We ran r²SCAN+rVV10 on HfMgK2Te4 (space group P2/m, monoclinic) and found that its distance to the next valence band is 0.01 eV. When ZnTi4C2Sb (space group P-6m2, hexagonal) is calculated with r²SCAN, the wavelength (dip in reflectance) is 410 nm and the reflectance (dip in reflectance) is 40 %. We ran r²SCAN+rVV10 on C15H10BBrF2N2 (space group P-1, triclinic) and found that its mean Bader charge (C) is 0.10 e, its mean Bader charge (H) is 0.10 e, its mean Bader charge (B) is 2.43 e, its mean Bader charge (N) is -1.54 e, its mean Bader charge (Br) is -0.09 e and its mean Bader charge (F) is -0.86 e. When MgIr6P4 (space group P-6m2) is calculated with r²SCAN, the resistivity times mean free path along worst axis is 23.6 ×10⁻¹⁶ Ω m².